Calculated properties

Calculations on polar Pca2₁ Hf0.5Zr0.5O2 containing Be on 3.12% of cation sites together with compensating O-site vacancies on 1.56% of O sites ((001) film, +2% epitaxial strain, one Zr16Hf15BeO63 SQS supercell) with r2SCAN+rVV10 yield a volume per cation site of 34.52 Å³, a mean polar displacement of the anions from their fluorite sites of 0.214 Å and a mean in-plane stress (positive if tensile) of 8.0 GPa.

With optB86b-vdW on r2SCAN geometries, we obtain for migration of the silver interstitial in Ta (tantalum metal) (space group Im-3m) (remark: not checked against measurements) a solution energy at the highest saddle (against bulk Ag) of 5.54 eV.

With transition-state theory on r2SCAN+rVV10, we obtain for the etch step *AlCl + *OH + HCl(g) → *AlCl-Cl + H2O(g) (HCl turning OH into H2O) on chlorinated α-Al2O3(0001), with 5.1 terminal Cl and 5.1 bridging OH per nm² (1.37 nm² cell) (remark: not checked against measurements) a log10 of the rate of crossing the barrier in s⁻¹ (from the gas at 1 Torr, per free site, 25 °C) of -18.0, a log10 of the rate of crossing the barrier in s⁻¹ (from the gas at 1 Torr, per free site, 250 °C) of -9.4, a log10 of the rate of crossing the barrier in s⁻¹ (from the gas at 1 Torr, per free site, 600 °C) of -4.8, a log10 of the rate constant of crossing the barrier in s⁻¹ (from the adsorbed state, 25 °C) of -10.9 and a log10 of the rate constant of crossing the barrier in s⁻¹ (from the adsorbed state, 250 °C) of -1.1.

With B2GP-PLYP-D3(BJ)//ωB97X-D3(BJ), we obtain for dissociative electron attachment to gas-phase CoI(CO)3 yielding Co(CO)3⁻ + I (remark: not checked against measurements; the double hybrid and the other functionals disagree; a ground state's spin is unsure) a thermochemical threshold energy at 0 K of -2.29 eV.

Calculations on the reaction Al(CH3)* + H* → Al* + CH4* on Al-terminated Al3Ta(110) with harmonic transition-state theory on r2SCAN+rVV10//rev-vdW-DF2 (remark: the same calculation in rev-vdW-DF2 missed its lab check on barriers) yield a log10 of the backward rate constant in s⁻¹ (300 °C, per site at unit coverages) of -5.9.

With rev-vdW-DF2 with HSE06 band edges, we obtain for a boron atom occupying a germanium lattice site in α-germanium monoselenide (chemical potentials referenced to the elemental phases) (remark: not checked against measurements) a formation energy with Fermi level in mid gap of 1.62 eV and a most stable charge with Fermi level in mid gap of 1 e.

Calculations on a peroxide defect formed by hole self-trapping (charge state +2) in amorphous In-Ga-Zn-O (In:Ga:Zn = 4:2:3) (on atoms within a few Å of an O site at the VBM, initially bonded to Zn (1.90 Å), In (2.04 Å) and In (2.17 Å)) with HSE06 (relaxed in HSE06) (remark: a learned potential made the glass; not checked against measurements, and a related check on crystals missed; one site in one model) yield an effective correlation energy U of -0.78 eV.

With r2SCAN, we obtain for an O atom (bonded to 4 In; 3.16 Å from the defect) at an O vacancy holding one H (charge +1; as H on metal; the missing O was bonded to 3 In; nearest metals In at 1.9 Å, In at 2.0 Å, In at 2.9 Å, In at 3.6 Å and In at 3.7 Å) in amorphous In2O3 (remark: not checked against measurements; a learned potential made the glass; without the cell's charged background, about 0.2 eV higher per unit of positive charge; with the core hole its sign may differ) an initial-state O 1s binding-energy shift (relative to its element's mean in the defect-free film) of 0.06 eV and an initial-state O 1s binding-energy shift (relative to the same atom without the defect) of 0.10 eV.

With rev-vdW-DF2, we obtain for N/RuAl(100) (Al-terminated surface) (1.4 × 10¹⁴ N atoms/cm², lowest-energy position) a height of N above the clean surface's top atoms of 0.77 Å, a distance from N to the nearest Al of 2.05 Å, a distance from N to the nearest Ru of 2.34 Å and a Bader charge of N of -2.13 e.

With RPBE//rev-vdW-DF2, we obtain for splitting of chemisorbed CHNH into adsorbed HCN and a hydrogen adatom on Al-terminated Al3Ti(110) an activation barrier from the adsorbed reactant of 1.12 eV.

With ωB97X-D3(BJ), we obtain for gaseous GeH3(NEt2) (name: (diethylamino)germane) a zero-point energy of 4.457 eV.

With a collision-limit estimate on PBE0-D3(BJ), we obtain for the gas-phase reaction ZrF4(OMe2) → ZrF4 + Me2O (remark: not checked against measurements) a log10 of an upper bound on the high-pressure rate constant in s⁻¹ (200 °C) of 9.2, a log10 of an upper bound on the high-pressure rate constant in s⁻¹ (300 °C) of 10.6 and a log10 of an upper bound on the high-pressure rate constant in s⁻¹ (400 °C) of 11.6.

Calculations on a single Zn atom adsorbed on the bare Ta-terminated θ-TaN(0001) surface with transition-state theory on r2SCAN+rVV10 with rev-vdW-DF2's prefactor (remark: this method missed its lab check on barriers; the slab's magnetism may be an artefact) yield a rate per path of hopping in the easiest direction (25 °C) of 1.1e+08 s⁻¹, a rate per path of hopping in the easiest direction (100 °C) of 8.2e+08 s⁻¹, a rate per path of hopping in the easiest direction (250 °C) of 8.3e+09 s⁻¹ and a rate per path of hopping in the easiest direction (400 °C) of 3e+10 s⁻¹.

With HISS, we obtain for the oxygen vacancy near the interface between Al2O3 and As-terminated In0.5Ga0.5As(001) (3.6 Å into the amorphous Al2O3 from interface 1, the upper As-terminated (001) face of In0.5Ga0.5As against Al2O3, at a site bonded to 3 Al) (remark: one site in one model; shallow levels aren't counted) a stable charge across the gap of In0.5Ga0.5As of 0.00 e.

With r2SCAN, we obtain for an O atom (bonded to 2 In and 1 Ga; 2.53 Å from the defect) at interstitial H (charge -1; as H on metal; nearest metals Ga at 1.5 Å, Ga at 2.6 Å, Ga at 2.9 Å, In at 2.9 Å and In at 3.3 Å) in amorphous indium gallium oxide with an atomic In:Ga ratio of 2:1 (remark: not checked against measurements; a learned potential made the glass; usually not the lowest form at this charge; includes a lasting rearrangement of the glass; without the cell's charged background, about 0.2 eV higher per unit of positive charge; with the core hole its sign may differ) an initial-state O 1s binding-energy shift (relative to its element's mean in the defect-free film) of -0.16 eV and an initial-state O 1s binding-energy shift (relative to the same atom without the defect) of -0.03 eV.

Calculations on the reaction CH3O3S* + H2 → MeSO3H + H* at a full inhibitor layer of methanesulfonic acid (bound by MeSO3H → CH3SO3* + ½ H2; 6.1 per nm²) on clean W(110) surface (lateral cell area: 1.48 nm²) with rev-vdW-DF2//r2SCAN+rVV10 (remark: r2SCAN+rVV10 missed its lab check on layers' densities and losses; a higher saddle may lie on the way) yield an activation barrier (from the adsorbed state) of 1.08 eV and a transition-state energy (relative to the separated reactants) of 1.00 eV.

Calculations on an In atom (bonded to 5 O; 3.82 Å from the defect) at an O vacancy (charge 0; the missing O was bonded to 1 Ga and 2 Zn; nearest metals Ga at 1.5 Å, Zn at 1.6 Å, Zn at 1.7 Å, Zn at 3.2 Å and Ga at 3.3 Å) in a-In–Ga–Zn–O with cation ratio In:Ga:Zn = 1:1:2 with HSE06 on r2SCAN geometries (remark: such values missed their lab check, which had only other elements; a learned potential made the glass) yield a quadrupole coupling C_Q of ¹¹⁵In of -293 MHz.

Calculations on polar Pca2₁ Hf0.5Zr0.5O2 containing Mg on 3.12% of cation sites together with compensating O-site vacancies on 1.56% of O sites (all stresses relaxed to zero, one SQS model Zr16Hf15MgO63, homogeneous (not domain-wall) switching with polar and spacer layers swapped) with r2SCAN (remark: not checked against measurements) yield an energy of the reversed state relative to the start, with the dopants left in place of 17.4 meV per formula unit and a spontaneous polarization (half the charge switched along c) of 48.4 μC/cm².

With r2SCAN ΔSCF, we obtain for a Zn atom (neighbours O at 1.91, 1.92, 2.01 and 2.04 Å; nearest metal In at 3.06 Å) in amorphous In-Ga-Zn oxide (In:Ga:Zn = 10:1:1) (defect-free, quenched sample 4) (remark: not checked against measurements; a learned potential made the glass) a core-level Zn 2p binding-energy shift (relative to its element's mean in the defect-free film) of -0.03 eV.

With LAK on r2SCAN geometries, we obtain for an O atom (neighbours Zn at 1.93 Å (which has 4 O), Zn at 2.09 Å (4 O), In at 2.14 Å (5 O), In at 2.17 Å (5 O); 2.39 Å from the defect) at interstitial H (charge 0; as H on metal; nearest metals Zn at 1.7 Å, Zn at 2.3 Å, Zn at 2.9 Å, Ga at 3.1 Å and In at 3.4 Å) in amorphous InGaZnO4 of low density (5.24 g/cm³) (remark: a learned potential made the glass; this form is never the stable one in HSE06) a net s spin on the atom (in its PAW sphere) of 0.005 electrons and a net p spin on the atom (in its PAW sphere) of 0.093 electrons.

Calculations on AlH3(NMe3) adsorbed on bare NiAl(110) (coverage 1.08 per nm², intact) with vdW-DF2 (remark: the same calculation in r2SCAN+rVV10 missed its lab check) yield an adsorption energy (negative if bound) of -0.84 eV.

With PBEsol ΔSCF on r2SCAN+rVV10 geometries, we obtain for a C atom (bonded to 3 F and C) of intact adsorbed CF3COOH on monoclinic HfO2(-111) hydroxylated to 2.3 bridged and 2.3 terminal OH groups/nm² (surface coverage 0.76 nm⁻²) (remark: its lab check passed, but had no case like this; at best metastable, as a reacted form is lower; a bond of the surface opens) a core-level C 1s binding energy (from the vacuum level of the adsorbate-free surface, calibrated to one measured line) of 296.66 eV.

With binary-encounter-Bethe (BEB) theory on Hartree-Fock orbitals with an ωB97M-V threshold, we obtain for gaseous dmap (name: 1-dimethylamino-2-propoxyl radical) (remark: not checked against measurements) an electron-impact ionization rate coefficient (Maxwellian electrons, kT = 2 eV) of 3.2e-16 m³/s, an electron-impact ionization rate coefficient (Maxwellian electrons, kT = 3 eV) of 2.4e-15 m³/s, an electron-impact ionization rate coefficient (Maxwellian electrons, kT = 5 eV) of 1.7e-14 m³/s and an electron-impact ionization rate coefficient (Maxwellian electrons, kT = 10 eV) of 9.7e-14 m³/s.

With ωB97M-V/SMD//B3LYP-D4, we obtain for INT2 for Ge–O cleavage by HF in the GeO2 cluster model Ge(OH)2F-OGe(OH)3 in aqueous solution (3 further explicit waters, etchant at 1 mol/L, associative path; at this point: adduct) a Ge-O Wiberg bond order (bond to the leaving group) of 0.72, an intrinsic atomic orbital charge on the central Ge of 1.84 e and an intrinsic atomic orbital charge on the leaving O of -0.93 e.